Calculated properties

* Zn/Si co-doped rocksalt GaN with 16.7% Zn and 16.7% Si on the cation sites, cell and ions relaxed to zero stress, single Ga32Zn8Si8N48 SQS cell: HSE06 on r2SCAN+rVV10 geometries (remark: this method missed its lab check) calculated VBM–CBM gap (counting any defect levels) 1.88 eV
* 180° ferroelectric domain wall lying in the (10-10) plane of wurtzite LiI, IDB*, zigzag orientation, biaxial strain ε = +3% in the plane normal to [0001]: r2SCAN+rVV10 (remark: not checked against measurements; small changes of the gap are unreliable) calculated VBM–CBM gap (of a single domain, on the supercell's k-mesh) 4.79 eV, calculated VBM–CBM gap (with the walls, on the supercell's k-mesh) 4.77 eV, upward shift of the valence band top from its single-domain position 0.02 eV, CBM shift with respect to the single domain 0.00 eV